Calculated properties

formula & space group & functional & formation energy [eV/atom] \\
\hline
intermetallic MgHf2Os & Fm-3m, no. 225 & r2SCAN & -0.28 \\
Ti10Sn2N5 (titanium tin nitride) & I4/mmm, no. 139 & r2SCAN & -1.31 \\
RuPtBe2 & Fm-3m & r2SCAN & -0.53 \\
V3CAs & Cmcm & r2SCAN & -0.60 \\
Cs3ScNb2O8 (cesium scandium niobium oxide) & P-3m1, no. 164 & r2SCAN & -2.80 \\
Be2TeSe & I-42d, no. 122 & r2SCAN & -0.67 \\
CaCdHf2O6 (calcium cadmium hafnium oxide) & R-3, no. 148 & r2SCAN & -3.19 \\
Ca2BeN2 (calcium beryllium nitride) & I4/mmm, no. 139 & r2SCAN & -1.15 \\
Re6ZnAl2 & I4/mmm & r2SCAN & -0.17 \\
TiCoB3 (titanium cobalt boride) & Cmcm, no. 63 & r2SCAN & -0.75 \\
DyNiGe2 (dysprosium nickel germanide) & Immm, no. 71 & r2SCAN & -0.74 \\
Ho3Pt2Al7 & R-3m & r2SCAN & -0.84 \\